Calculated properties

a collision-limit estimate on PBE0-D3(BJ) predicts that the gas-phase reaction SeCl(NMe2) → SeCl + NMe2 (remark: not checked against measurements) has an upper bound on log10(k∞/s⁻¹) at 200 °C of -6.1, an upper bound on log10(k∞/s⁻¹) at 300 °C of -1.9 and an upper bound on log10(k∞/s⁻¹) at 400 °C of 1.1.

a collision-limit estimate on ωB97M(2)//PBE0-D3(BJ) gives the gas-phase reaction Ta(OtBu)5 → Ta(OtBu)4 + OtBu (remark: not checked against measurements) an upper bound on log10(k∞/s⁻¹) at 200 °C of -24.9, an upper bound on log10(k∞/s⁻¹) at 300 °C of -16.6 and an upper bound on log10(k∞/s⁻¹) at 400 °C of -10.9.

a collision-limit estimate on ωB97M(2)//PBE0-D3(BJ) predicts that the gas-phase reaction IrH(PF3)4 → Ir(PF3)4 + H (remark: not checked against measurements) has an upper bound on log10(k∞/s⁻¹) at 200 °C of -21.2, an upper bound on log10(k∞/s⁻¹) at 300 °C of -14.3 and an upper bound on log10(k∞/s⁻¹) at 400 °C of -9.5.

a collision-limit estimate on PBE0-D3(BJ) predicts that the gas-phase reaction [Cd(NEt2)2]2 → 2 Cd(NEt2)2 (remark: not checked against measurements) has an upper bound on log10(k∞/s⁻¹) at 200 °C of 6.9, an upper bound on log10(k∞/s⁻¹) at 300 °C of 9.4 and an upper bound on log10(k∞/s⁻¹) at 400 °C of 11.1.

a collision-limit estimate on CCSD(T)//PBE0-D3(BJ) predicts that the gas-phase reaction ScI → Sc + I (remark: not checked against measurements; a ground state's spin is unsure; the program warned about an electronic state) has an upper bound on log10(k∞/s⁻¹) at 200 °C of -16.5, an upper bound on log10(k∞/s⁻¹) at 300 °C of -11.0 and an upper bound on log10(k∞/s⁻¹) at 400 °C of -7.1.

a collision-limit estimate on r²SCAN-D4//PBE0-D3(BJ) predicts that the gas-phase reaction P(nPr)3 → P(nPr)2 + nPr (remark: not checked against measurements) has an upper bound on log10(k∞/s⁻¹) at 200 °C of -8.7, an upper bound on log10(k∞/s⁻¹) at 300 °C of -3.5 and an upper bound on log10(k∞/s⁻¹) at 400 °C of 0.1.

a collision-limit estimate on PBE0-D3(BJ) gives the gas-phase reaction WCl3(NH2)3 → WCl2(NH2)3 + Cl (remark: not checked against measurements) an upper bound on log10(k∞/s⁻¹) at 200 °C of -8.1, an upper bound on log10(k∞/s⁻¹) at 300 °C of -3.7 and an upper bound on log10(k∞/s⁻¹) at 400 °C of -0.6.

a collision-limit estimate on ωB97M(2)//PBE0-D3(BJ) gives the gas-phase reaction In(NMe2)2 → In(NMe2) + NMe2 (remark: not checked against measurements) an upper bound on log10(k∞/s⁻¹) at 200 °C of 11.5 and an upper bound on log10(k∞/s⁻¹) at 300 °C of 12.8.

a collision-limit estimate on ωB97M(2)//PBE0-D3(BJ) predicts that the gas-phase reaction IrCp(CO)(py) → IrCp(py) + CO (py: pyridine) (remark: not checked against measurements) has an upper bound on log10(k∞/s⁻¹) at 200 °C of 5.5, an upper bound on log10(k∞/s⁻¹) at 300 °C of 7.5 and an upper bound on log10(k∞/s⁻¹) at 400 °C of 8.9.

a collision-limit estimate on PBE0-D3(BJ) predicts that the gas-phase reaction TaCl4(OSiH3) → TaCl4 + OSiH3 (remark: not checked against measurements) has an upper bound on log10(k∞/s⁻¹) at 200 °C of -29.3, an upper bound on log10(k∞/s⁻¹) at 300 °C of -20.8 and an upper bound on log10(k∞/s⁻¹) at 400 °C of -14.9.

a collision-limit estimate on PBE0-D3(BJ) gives the gas-phase reaction V(O)Et3 → V(O)Et2 + Et (remark: not checked against measurements) an upper bound on log10(k∞/s⁻¹) at 200 °C of -1.9, an upper bound on log10(k∞/s⁻¹) at 300 °C of 1.7 and an upper bound on log10(k∞/s⁻¹) at 400 °C of 4.2.

a collision-limit estimate on ωB97M(2)//PBE0-D3(BJ) predicts that the gas-phase reaction [PbBr2]2 → 2 PbBr2 (remark: not checked against measurements) has an upper bound on log10(k∞/s⁻¹) at 200 °C of 5.2, an upper bound on log10(k∞/s⁻¹) at 300 °C of 7.7 and an upper bound on log10(k∞/s⁻¹) at 400 °C of 9.4.

a collision-limit estimate on ωB97M(2)//PBE0-D3(BJ) gives the gas-phase reaction Co(thd)3 → Co(thd)2 + thd (thd: 2,2,6,6-tetramethyl-3,5-heptanedionato) (remark: not checked against measurements; the functionals disagree widely) an upper bound on log10(k∞/s⁻¹) at 200 °C of -9.1, an upper bound on log10(k∞/s⁻¹) at 300 °C of -3.4 and an upper bound on log10(k∞/s⁻¹) at 400 °C of 0.6.

a collision-limit estimate on ωB97M-V//PBE0-D3(BJ) gives the gas-phase reaction GeMe3(SMe) → GeMe3 + SMe (remark: not checked against measurements) an upper bound on log10(k∞/s⁻¹) at 200 °C of -17.5, an upper bound on log10(k∞/s⁻¹) at 300 °C of -11.2 and an upper bound on log10(k∞/s⁻¹) at 400 °C of -6.8.

a collision-limit estimate on CCSD(T)//PBE0-D3(BJ) gives the gas-phase reaction Ag(NH2) → Ag + NH2 (remark: not checked against measurements) an upper bound on log10(k∞/s⁻¹) at 200 °C of -4.6, an upper bound on log10(k∞/s⁻¹) at 300 °C of -1.1 and an upper bound on log10(k∞/s⁻¹) at 400 °C of 1.4.

a collision-limit estimate on ωB97M(2)//PBE0-D3(BJ) predicts that the gas-phase reaction SiH2(NEt2)2 → SiH(NEt2)2 + H (remark: not checked against measurements) has an upper bound on log10(k∞/s⁻¹) at 200 °C of -26.3, an upper bound on log10(k∞/s⁻¹) at 300 °C of -18.8 and an upper bound on log10(k∞/s⁻¹) at 400 °C of -13.5.

a collision-limit estimate on PBE0-D3(BJ) gives the gas-phase reaction SnCl2(thf) → SnCl2 + THF (thf: tetrahydrofuran) (remark: not checked against measurements) an upper bound on log10(k∞/s⁻¹) at 200 °C of 9.7, an upper bound on log10(k∞/s⁻¹) at 300 °C of 11.2 and an upper bound on log10(k∞/s⁻¹) at 400 °C of 12.3.

a collision-limit estimate on ωB97M(2)//PBE0-D3(BJ) gives the gas-phase reaction ZnI → Zn + I (remark: not checked against measurements) an upper bound on log10(k∞/s⁻¹) at 200 °C of 2.1, an upper bound on log10(k∞/s⁻¹) at 300 °C of 4.2 and an upper bound on log10(k∞/s⁻¹) at 400 °C of 5.6.

a collision-limit estimate on r²SCAN-D4//PBE0-D3(BJ) gives the gas-phase reaction Zr(allyl)(NMe2)3 → Zr(NMe2)3 + allyl (remark: not checked against measurements) an upper bound on log10(k∞/s⁻¹) at 200 °C of -8.1, an upper bound on log10(k∞/s⁻¹) at 300 °C of -3.4 and an upper bound on log10(k∞/s⁻¹) at 400 °C of -0.1.

a collision-limit estimate on PBE0-D3(BJ) predicts that the gas-phase reaction Zr(NHEt)(NMe2)3 → Zr(NMe2)3 + NHEt (remark: not checked against measurements) has an upper bound on log10(k∞/s⁻¹) at 200 °C of -22.2, an upper bound on log10(k∞/s⁻¹) at 300 °C of -15.0 and an upper bound on log10(k∞/s⁻¹) at 400 °C of -9.9.

a collision-limit estimate on PBE0-D3(BJ) gives the gas-phase reaction WF3Cl3 → WF3Cl2 + Cl (remark: not checked against measurements) an upper bound on log10(k∞/s⁻¹) at 200 °C of -11.2, an upper bound on log10(k∞/s⁻¹) at 300 °C of -6.2 and an upper bound on log10(k∞/s⁻¹) at 400 °C of -2.7.

a collision-limit estimate on ωB97M(2)//PBE0-D3(BJ) predicts that the gas-phase reaction Si(vinyl)(NMe2)3 → Si(NMe2)3 + vinyl (remark: not checked against measurements) has an upper bound on log10(k∞/s⁻¹) at 200 °C of -27.3, an upper bound on log10(k∞/s⁻¹) at 300 °C of -19.1 and an upper bound on log10(k∞/s⁻¹) at 400 °C of -13.3.

a collision-limit estimate on PBE0-D3(BJ) predicts that the gas-phase reaction CrCp(CO)2(NO) → Cr(CO)2(NO) + Cp (remark: not checked against measurements; the functionals disagree widely) has an upper bound on log10(k∞/s⁻¹) at 200 °C of -23.5, an upper bound on log10(k∞/s⁻¹) at 300 °C of -15.5 and an upper bound on log10(k∞/s⁻¹) at 400 °C of -9.9.

a collision-limit estimate on CCSD(T)//PBE0-D3(BJ) predicts that the gas-phase reaction SiCl3(SH) → SiCl3 + SH (remark: not checked against measurements) has an upper bound on log10(k∞/s⁻¹) at 200 °C of -23.2, an upper bound on log10(k∞/s⁻¹) at 300 °C of -16.1 and an upper bound on log10(k∞/s⁻¹) at 400 °C of -11.1.